Calculated properties

compound & case & functional & remark & reaction energy of the ligand's uptake [eV] \\
\hline
(100) HfF4 surface & reaction Hf* + CH3CN(g) → Hf(CH3CN)* at a top Hf atom (originally bonded to 6 F), surface unit cell of 1.52 nm² & r²SCAN+rVV10 & not checked against measurements & -1.72 \\
(10-14) CoCl2 surface & reaction Co* + TMEDA(g) → Co(TMEDA)* (TMEDA = tetramethylethylenediamine) at a top Co atom (originally bonded to 5 Cl), surface unit cell of 1.49 nm² & RPBE//r²SCAN+rVV10 & not checked against measurements & 0.10 \\
GaF3 (amorphous) & reaction Ga(acac)2* + F* + Sn(acac)2(g) → Ga(acac)3* + SnF(acac)(g) at a top Ga atom (originally bonded to 5 F), surface unit cell of 1.39 nm² & HSE06-D3(BJ)//r²SCAN+rVV10 & not checked against measurements; a state may be metastable; crowded by its periodic images; one site of one small amorphous model & -0.08 \\
clean MgO(100) surface & reaction MgCl2(NH3)* + NH3(g) → MgCl2(NH3)2* at a top Mg atom (originally bonded to 5 O), surface unit cell of 1.41 nm² & rev-vdW-DF2//r²SCAN+rVV10 & not checked against measurements; a state may be metastable & -0.54 \\
(10-14) MnCl2 surface & reaction Mn(PMe3)* + PMe3(g) → Mn(PMe3)2* at a top Mn atom (originally bonded to 5 Cl), surface unit cell of 1.58 nm² & HSE06-D3(BJ)//r²SCAN+rVV10 & not checked against measurements; a state may be metastable & -0.70 \\
chlorine-terminated m-HfO2(-111) with a Cl surface density of 9.2 nm⁻² & reaction Hf(py)* + pyridine(g) → Hf(py)2* (py = pyridine) at a top Hf atom (originally bonded to 4 O and 3 Cl), surface unit cell of 1.31 nm² & rev-vdW-DF2//r²SCAN+rVV10 & not checked against measurements; a state may be metastable; crowded by its periodic images; includes the strain of a crowded layer; may include a rearrangement of the surface & -0.71 \\
fluorinated alpha-Al2O3(0001), 15.3 F/nm² & reaction Al* + F* + HNMe2(g) → Al(NMe2)* + HF(g) at a top Al atom (originally bonded to 3 O and 3 F), surface unit cell of 1.37 nm² & rev-vdW-DF2//r²SCAN+rVV10 & not checked against measurements & 1.97 \\
pristine hexagonal La2O3(0001) & reaction La(HCOO)* + HCOOH(g) → La(HCOO)2* + H* (on O) at a top La atom (originally bonded to 6 O), surface unit cell of 1.20 nm² & HSE06-D3(BJ)//r²SCAN+rVV10 & not checked against measurements & -2.19 \\
ZrF4 (amorphous) & reaction Zr* + F* + Sn(acac)2(g) → Zr(acac)* + SnF(acac)(g) at a top Zr atom (originally bonded to 6 F), surface unit cell of 1.39 nm² & RPBE//r²SCAN+rVV10 & not checked against measurements; one site of one small amorphous model & -0.26 \\
(100) LiF surface & reaction Li* + F* + HNMe2(g) → Li(NMe2)* + HF(g) at a top Li atom (originally bonded to 5 F), surface unit cell of 1.18 nm² & RPBE//r²SCAN+rVV10 & not checked against measurements & 3.16 \\
ZnF2(110) & reaction ZnBr* + F* + SiBr4(g) → ZnBr2* + SiFBr3(g) at a top Zn atom (originally bonded to 5 F), 1.65 nm² cell & rev-vdW-DF2//r²SCAN+rVV10 & not checked against measurements & -0.78 \\
F-covered bixbyite In2O3(111) with 3.4 F atoms per nm² & reaction In* + F* + Ga(NMe2)3(g) → In(NMe2)* + GaF(NMe2)2(g) at a top In atom (originally bonded to 3 O and 3 F), surface unit cell of 1.78 nm² & rev-vdW-DF2//r²SCAN+rVV10 & not checked against measurements & 0.02 \\